Q: What does MS1 give for tetragonal Ga₃NbMn₄ in I4/mmm, no. 139 (remark: doubtful: it includes the strain energy of another functional's geometry)?
A: The ΔEf is -0.19 eV per atom.

Task: estimate the r2SCAN meta-GGA result for cubic CoMn₄Nb in F4̄3m, no. 216 (remark: doubtful).
Answer: ΔEf 0.20 eV per atom

Q: What does TPSS give for hexagonal MoZrN₂ in P6̄, no. 174?
A: The ΔEf is -1.06 eV per atom.

Q: What does r2SCAN meta-GGA give for BaZnPbGa2 in Imm2?
A: The ΔEf is -0.40 eV per atom.

Q: What does DFT (PBEsol) give for Sr2SnGeO6 in C2/m?
A: The ΔEf is -2.35 eV per atom.

Task: estimate the r²SCAN+D3(BJ) result for trigonal Re₂TaSe₄Te₂ in P3m1, no. 156.
Answer: ΔEf -0.18 eV per atom

Q: What does AM05 give for NiAs-type PtSn in P63/mmc?
A: The ΔEf is -0.49 eV per atom.
As measured, it has a formation enthalpy of -117 kJ/mol (NiAs type, 298 K).

Task: estimate the DFT (PBEsol) result for hexagonal ZnV₃N₂ in P6₃/mmc, no. 194.
Answer: ΔEf -0.88 eV per atom

Task: estimate the SevenNet-l3i5 (machine-learned potential) result for Mn2IrRh2PtAl2 in I-4.
Answer: ΔEf -0.70 eV per atom

Q: What does DFT-LDA give for tetragonal ordered Cd₀.₂Zn₀.₈O in I4/mmm, no. 139 (remark: doubtful: it includes the strain energy of another functional's geometry)?
A: The ΔEf is -1.58 eV per atom.

Q: What does PET-OMat-S (machine-learned potential) give for orthorhombic GaZnLa in Imma, no. 74?
A: The ΔEf is -0.48 eV per atom.

Q: What does rev-vdW-DF2 give for monoclinic ordered NbZrSe₃.₅Te₀.₅ in Pm, no. 6?
A: The ΔEf is -1.02 eV per atom.

Q: What does r2SCAN meta-GGA give for tetragonal Al₄AuCuY₆ in I4/mmm, no. 139?
A: The ΔEf is -0.49 eV per atom.

Q: What does DFT (PBEsol) give for Rb4ZrTiBi4 in I222?
A: The ΔEf is -0.29 eV per atom.

Task: estimate the RPA@PBEsol result for tetragonal FeW₂B₂ in P4/mbm, no. 127 (remark: doubtful: it includes the strain energy of another functional's geometry).
Answer: ΔEf -0.36 eV per atom

Q: What does RPA@r²SCAN give for rhombohedral ordered MoSn₀.₅Si₀.₅ in R3m, no. 160?
A: The ΔEf is 0.20 eV per atom.